DFT results

r2SCAN+rVV10 run on cubic AgY₅Se₈ [F4̄3m] finished: calculated bandgap = 2.00 eV
HSE06 run on tetragonal MgCu₂I₄ [P4̄2m] finished: calculated bandgap = 3.37 eV